{"compound": "monoclinic In₂GaSb₃", "space_group": "Pm, #6", "method": "MACE-MPA-0 (machine-learned potential)", "elastic Debye temperature [K]": 195.9}
{"compound": "orthorhombic ordered In₀.₅Ga₀.₂₅Al₀.₂₅P", "space_group": "Pmm2, #25", "method": "PBE", "elastic Debye temperature [K]": 360.5}
{"compound": "Ta3NbV2N6", "space_group": "P-6", "method": "PET-OMat-S (machine-learned potential)", "elastic Debye temperature [K]": 572.4}
{"compound": "cubic Li₄Mg₃Bi", "space_group": "Im3̄m, #229", "method": "r2SCAN", "elastic Debye temperature [K]": 308.7}
{"compound": "CoAu", "space_group": "P4/mmm", "method": "PET-OMat-S (machine-learned potential)", "elastic Debye temperature [K]": 247.8}
{"compound": "orthorhombic In₂ScN₃", "space_group": "Cmc2₁, #36", "method": "MACE-MPA-0 (machine-learned potential)", "elastic Debye temperature [K]": 381.1}
{"compound": "Ga3PAsSb", "space_group": "P3m1", "method": "LDA", "elastic Debye temperature [K]": 325.0}
{"compound": "cubic Ni₃Ag", "space_group": "Pm3̄m, #221", "method": "PBEsol", "elastic Debye temperature [K]": 413.2}
{"compound": "trigonal NiCuAl", "space_group": "P3m1, #156", "method": "PBE", "elastic Debye temperature [K]": 403.3}
{"compound": "monoclinic Cd₂ZnTe₃", "space_group": "C2, #5", "method": "PBEsol", "elastic Debye temperature [K]": 178.7}
{"compound": "L12 Pd3Au", "space_group": "Pm-3m", "method": "PET-OMat-S (machine-learned potential)", "elastic Debye temperature [K]": 224.8}
{"compound": "cubic ZrTa₃C₄", "space_group": "Pm3̄m, #221", "method": "PET-OMAD-S (machine-learned potential)", "elastic Debye temperature [K]": 523.1}
{"compound": "Na2ZnSnO4", "space_group": "C2/m", "method": "PBEsol", "elastic Debye temperature [K]": 491.2}
{"compound": "YLuSc2O6", "space_group": "R3", "method": "SevenNet-0 (machine-learned potential)", "elastic Debye temperature [K]": 486.7}
{"compound": "Zn3CdS4", "space_group": "P-43m", "method": "PBE", "elastic Debye temperature [K]": 309.2}
{"compound": "tetragonal ordered Ga₀.₂Al₀.₈As", "space_group": "I4̄, #82", "method": "MACE-MPA-0+D3(BJ) (machine-learned potential)", "elastic Debye temperature [K]": 349.3}